[HISS] NaSrRhF6 (P312) (remark: without LO-TO splitting): top optical phonon = 566 cm-1
[DFT-r2SCAN] orthorhombic zinc monoarsenide, -0.8% uniaxial strain along [010] (remark: without LO-TO splitting): top optical phonon = 261 cm-1
[DFT-HSE06] TiNi2 (Fd-3m) (remark: without LO-TO splitting): top optical phonon = 418 cm-1
[HSE06+D3(BJ)] AuGaSSe (P63mc), on the lattice of InGaSSe (remark: without LO-TO splitting): top optical phonon = 302 cm-1
[SevenNet-l3i5 (machine-learned potential)] Mg2RhAl3 (R-3m) (remark: without LO-TO splitting): top optical phonon = 437 cm-1
[DFT-PBEsol] Rb2Na2SeTe (P4mm), on the lattice of K2Na2SeTe (remark: without LO-TO splitting): top optical phonon = 200 cm-1
[DFT-r2SCAN] Si7C (Pmm2), -2.4% uniaxial strain along [010] (remark: without LO-TO splitting): top optical phonon = 720 cm-1
[DFT-PBEsol] RuSn2 (I4/mcm), +0.8% biaxial strain in the (100) plane (remark: without LO-TO splitting): top optical phonon = 229 cm-1
[DFT-PBEsol] VPd2Au (P4/mmm) (remark: without LO-TO splitting): top optical phonon = 280 cm-1
[SG4] Zr3TaN (Pm-3m) (remark: without LO-TO splitting): top optical phonon = 536 cm-1
[DFT (LDA)] 1T-vanadium diselenide, -1.6% biaxial strain in the (0001) plane (remark: doubtful; without LO-TO splitting): top optical phonon = 378 cm-1
[DFT-HSE06] CdTiSO6 (P312) (remark: without LO-TO splitting): top optical phonon = 791 cm-1